| Crystal | Case | Method | Remark | Result |
|---|---|---|---|---|
| single Mo atom adsorbed on the pristine β-Mo2N(001) surface | no reaction with the surface | RPBE | the same calculation in r2SCAN+rVV10 missed its lab check | binding energy against the free atom (positive if bound) 3.28 eV |
| gaseous MoH(OSi(NH2)3)(CO)5 | - | ωB97X-D3(BJ) | - | dipole moment 1.88 D |
| fourth transition state in the aqueous cleavage of the Hf-O bond of Hf(OH)3-OHf(OH)3 (a cluster model of HfO2) by HF2⁻ | 3 further explicit waters, etchant at 1 mol/L, a path on which the metal first binds the new group; at this point: Hf-O breaks | ωB97M-V/SMD//B3LYP-D4 | - | Hf-O Wiberg bond order (bond to the leaving group) 0.07; intrinsic atomic orbital charge on the central Hf 1.83 e; intrinsic atomic orbital charge on the leaving O -0.86 e |
| W(001)/orthorhombic Hf0.5Zr0.5O2/W(001) stack | W atom (bonded to 1 O at 2.17 Å and 8 W at 2.66 to 3.34 Å; in the electrode's outer plane that the polarization points towards) in a stack | LAK ΔSCF on r2SCAN geometries | atoms' shifts narrowly missed their lab check; one small model of the interface | core-level W 4f7/2 binding energy (from the Fermi level, calibrated to one measured line) 30.70 eV; core-level W 4f binding-energy shift (relative to the mean line inside the electrode) -0.31 eV |
| iridium interstitial in amorphous Ni60Nb40 | geometry-optimized from the largest cavities, site average | RPBE on r2SCAN geometries | not checked against measurements; a learned potential made the glass | solution energy (against bulk Ir) -0.51 eV; solution energy at the easiest hop's saddle (against bulk Ir) 0.90 eV |
| helium–niobium neutral-atom pair in isolation | most stable electronic state found within the spin-unrestricted approach | scalar-relativistic r2SCAN | - | net number of unpaired spins (0.07 Å apart) 5; net number of unpaired spins (0.1 Å apart) 5; net number of unpaired spins (0.125 Å apart) 5; net number of unpaired spins (0.15 Å apart) 5; net number of unpaired spins (0.2 Å apart) 5; net number of unpaired spins (0.25 Å apart) 5 |
| pristine (100) facet of Cu | ordered monolayer of the sulfonic acid C18H38O3S (R-SO3H → RSO3* + ½ H2, R = octadecyl), molecular coverage 3.94 nm⁻², 1 per periodic cell | BEEF-vdW on rev-vdW-DF2 geometries | not checked against measurements | reaction energy per molecule (from the uncoated surface and the gas, negative if favourable) -2.03 eV; work function of the uncoated surface 4.77 eV |
| CO2 adsorbed on the Hf/N-terminated HfN(100) surface | - | rev-vdW-DF2 | this method missed its lab check on binding energies; the program warned about an electronic state | harmonic free energy of adsorption at 10 Pa (200 °C) -0.54 eV; harmonic free energy of adsorption at 10 Pa (300 °C) -0.30 eV; harmonic free energy of adsorption at 10 Pa (400 °C) -0.06 eV |